Calculated properties

* orthorhombic Rh2Pt (Immm): HSE computed band gap 0.00 eV